Computed values

At the revPBE level, the (100) surface of Cd5Se4Te (I-4m2) (6.7 Å film) (remark: doubtful: it includes the strain energy of another functional's geometry) shows a specific surface energy of 0.2 J/m^2. According to r²SCAN, the (0001) surface plane of hcp copper (film thickness 8.4 Å) (remark: doubtful: it includes the strain energy of another functional's geometry) has a specific surface energy of 1.5 J/m^2. As measured, Cu (Fm-3m) has a mean surface energy of 1.72 J/m² (polycrystal). At the r²SCAN level, the (110) surface plane of B2 YCu (film thickness 12.3 Å) (remark: doubtful: it includes the strain energy of another functional's geometry) shows a specific surface energy of 1.2 J/m^2. According to non-SCC DFTB+LJ (tight binding), the (10-10) surface plane of w-boron nitride (film thickness 6.6 Å) has a specific surface energy of -2.0 J/m^2. At the PBEsol level, the (110) surface plane of tetragonal WMoSi4 (P4/mmm, tetragonal) (film thickness 9.1 Å) (remark: doubtful: it includes the strain energy of another functional's geometry) shows a specific surface energy of 2.5 J/m^2. According to PET-OMAD-S (machine-learned potential), the (100) surface plane of tetragonal BaMgSi (P4/nmm, tetragonal) (film thickness 11.5 Å) has a specific surface energy of 0.8 J/m^2. At the Buckingham (force field) level, the (100) surface plane of titania-B (film thickness 11.5 Å) shows a specific surface energy of 1.2 J/m^2. As measured, TiO2 (rutile, P42/mnm) has a mean surface energy of 2.2 J/m² (calorimetry). According to PET-OMat-S (machine-learned potential), the (110) surface plane of tetragonal Mo2Co2Ni (I4/mmm, tetragonal) (film thickness 7.4 Å) has a specific surface energy of 2.6 J/m^2. According to PET-OMat-S (machine-learned potential), the (11-20) surface plane of hexagonal NaGeN (P63mc, hexagonal) (film thickness 7.8 Å) has a specific surface energy of 0.7 J/m^2. According to PBEsol, the (010) surface of MgLa2TiO6 (P21/c) (11.1 Å film) has a specific surface energy of 1.2 J/m^2. At the PBE level, the (10-10) surface plane of NiAs-type SnCu (P63/mmc, hexagonal) (film thickness 14.2 Å) shows a specific surface energy of 0.7 J/m^2. At the PET-OMAD-S (machine-learned potential) level, the (010) surface plane of FeB-type hafnium monosilicide (film thickness 5.6 Å) shows a specific surface energy of 2.0 J/m^2. According to PBEsol, the (100) surface of IrCoSi2 (P21) (9.1 Å film) has a specific surface energy of 2.5 J/m^2. At the PET-OMat-S (machine-learned potential) level, the (110) surface plane of Heusler TaRu2Al (film thickness 4.3 Å) shows a specific surface energy of 2.5 J/m^2. At the PBEsol level, the (100) surface plane of monoclinic GeSiO4 (P21, monoclinic) (film thickness 4.3 Å) shows a specific surface energy of 0.5 J/m^2. According to PBEsol, the (100) surface of TiCd (P4/nmm) (8.6 Å film) has a specific surface energy of 1.4 J/m^2.